Ni2LaSr (space group Amm2, orthorhombic) was studied in r2SCAN, where its mean Bader basin volume (Sr) equals 22.1 Å³, its mean Bader basin volume (La) equals 27.7 Å³ and its mean Bader basin volume (Ni) equals 25.4 Å³. Sc4Mg3Bi (space group C2/m) was studied in r2SCAN, where its mean Bader basin volume (Sc) equals 18.7 Å³, its mean Bader basin volume (Mg) equals 23.2 Å³ and its mean Bader basin volume (Bi) equals 43.4 Å³.